| compound | system | method | remark | coating-induced work function change [eV] |
|---|---|---|---|---|
| bare CoSi2(111), ending in a Si-Co-Si trilayer | ordered monolayer of the thiol C8H18S (R-SH → RS* + ½ H2, R = octyl), 4.1 molecules per nm², 2 per cell | r2SCAN+rVV10 on rev-vdW-DF2 geometries | this kind of calculation missed its lab check; such changes were mostly too negative | -1.92 |